When LiIn3 [Pm-3m] is calculated with r2SCAN (remark: doubtful), the density of states within about 0.4 eV of the Fermi level is 0.339 states/eV per atom. When the point defect Sb_S (3-fold site) in a sheet of bismuth sulphide (1 out of 18) is calculated with HSE06@PBE, the calculated widest gap near the Fermi level is 1.093 eV, the calculated gap between filled and empty levels is 1.093 eV, the net spin moment of the cell is 1 μB and the largest spin moment on one atom is 0.244 μB. When SrPtAs(112̄0) surface [P6₃/mmc] (film thickness 6.4 Å) is calculated with LDA, the density of states within about 0.4 eV of the Fermi level is 0.884 states/eV per atom. We ran HSE06 on an isolated sheet of ordered Zr₀.₇₅Ti₀.₂₅Se₂ and found that its electron affinity is 5.17 eV.